Within hybrid DFT (HSE06), C2H5Cu2N5O5S (P21/c, #14) is found to have a calculated smallest valence-to-conduction band separation at the same k-point of 3.27 eV. Bi3PSe3 (P21/m, #11) was studied in r2SCAN+rVV10, where its occupied Se 4p band centre relative to the VBM equals -2.18 eV. Sr2MnSnSe5 (Cmc21, #36) was studied in r2SCAN+rVV10, where its stiffness matrix element C44 equals 21.1 GPa, its stiffness matrix element C55 equals 23.8 GPa and its stiffness matrix element C66 equals 19.3 GPa. SrAgGaGe2 (I-4m2, #119) was studied in DFT (r2SCAN), where its main component V_zz of the EFG tensor at Ga equals -5.90 ×10²¹ V/m², its η of the EFG at Ga equals 0.00, its magnitude of the Ga quadrupole coupling constant equals 24.4 MHz, its highest-frequency Ga NQR line equals 12.2 MHz, its main component V_zz of the EFG tensor at Ge equals -8.52 ×10²¹ V/m² and its η of the EFG at Ge equals 0.00. Within DFT (r2SCAN), Sr2AlSn3 (Cm, #8) is found to have a wavelength at the reflectance minimum of 610 nm and a minimum reflectance of the dip of 52 %. Within DFT (r2SCAN), Pd8InSi2 (C2/m) is found to have an interband ε_2 averaged over 800–2500 nm of 39. VNi5Zn2 (I4/mmm) was studied in DFT (r2SCAN), where its magnitude of the Zn quadrupole coupling constant equals 7.37 MHz and its highest-frequency Zn NQR line equals 2.21 MHz. Within DFT (r2SCAN), LaBi3V4O16 (C222, #21) is found to have a Pugh's ratio B/G of 3.34, a longitudinal wave velocity of 5.39 km s⁻¹, a speed of sound (transverse waves) of 2.49 km s⁻¹, a v_m of 2.81 km s⁻¹, a Debye characteristic temperature of 343 K and a theoretical minimum κ_L of 0.97 W m-1 K-1. KFe3(HPO4)2(H2PO4)F2 (C2/c, #15) was studied in r2SCAN+U, where its electron DOS effective mass equals 13 m₀, its electron effective density of states (Nc) at 300 K equals 1.1e+21 per cm³, its energy of the next same-spin conduction band above the lowest conduction band equals 0.26 eV, its hole density-of-states effective mass equals 19 m₀, its effective density of states at the valence band edge at 300 K equals 2.1e+21 per cm³ and its energy offset ΔE to the next same-spin valence band equals 0.08 eV. Within DFT (r2SCAN), SrPt4Si4 (I4/m, #87) is found to have a CIELAB lightness of 70, an a* of -1, a yellowness (b*) of -8 and a chroma C* of 8. Within DFT (r2SCAN), RuIr5Ga6 (Immm, #71) is found to have a plasma frequency ω_p of 5.29 eV, a root-mean-square Fermi velocity of 10.1 ×10⁵ m/s, a ρ_0 × λ of 19.0 ×10⁻¹⁶ Ω m², a minimum plasma frequency of 5.15 eV, an ω_p,max of 5.39 eV and a resistivity × MFP along the best axis of 18.3 ×10⁻¹⁶ Ω m². GdRu4Sn6 (I-42m, #121) was studied in DFT (r2SCAN), where its absolute local spin moment on Gd including SOC equals 7.08 μB. cubic K2TeBr6 (Fm-3m) was studied in r2SCAN+rVV10, where its average Bader volume of K equals 24.5 Å^3, its average Bader volume of Te equals 19.0 Å^3 and its average Bader volume of Br equals 38.6 Å^3. Na3PaHf2Te6 (P-1) was studied in r2SCAN+rVV10, where its orbital-resolved DOS at E_F for Pa 6d (eV⁻¹ per Pa atom) equals 0.41, its orbital-resolved DOS at E_F for Pa 5f (eV⁻¹ per Pa atom) equals 1.03, its orbital-resolved DOS at E_F for Hf 5d (eV⁻¹ per Hf atom) equals 0.52, its orbital-resolved DOS at E_F for Te 5s (eV⁻¹ per Te atom) equals 0.002 and its orbital-resolved DOS at E_F for Te 5p (eV⁻¹ per Te atom) equals 0.040. Rh2Pd4Pt5 (C2/m, #12) was studied in DFT (r2SCAN), where its modulus of elasticity in shear equals 79.7 GPa, its E equals 214 GPa, its transverse contraction ratio equals 0.34, its volumetric mass density equals 16.2 g/cm³, its B equals 224 GPa and its universal anisotropy index (5G_V/G_R + K_V/K_R − 6) equals 1.0. KEuPO4 (Pnma) was studied in DFT (r2SCAN), where its μ_0M equals 0.83 T.